Computed values

Compound & System & Theory & Remark & Work function Φ of the adsorbate/substrate system [eV] \\
\hline
clean Ru(0001) surface & adsorbed product of the step MoO2Cl* → MoO2* + Cl* (earlier: MoO2Cl2 dissociates at its bond to Cl), adsorbed at a surface density of 0.99 × 10¹⁴ per cm² & r²SCAN on r²SCAN+rVV10 geometries & the product may have lower forms & 5.60 \\
O-covered Mo(110) (0.50 ML, threefold sites, 2×1) & reacted hexafluoroacetylacetone (enol) (split into C5HF6O2 (on Mo) and H (on O)), adsorbed at a surface density of 0.89 × 10¹⁴ per cm² & r²SCAN on r²SCAN+rVV10 geometries & other products may be lower & 5.05 \\